DFT results

With HSE06, we obtain for Ga2Al2BN5 (Imm2, No. 44) a ΔH_f of -0.86 eV/atom.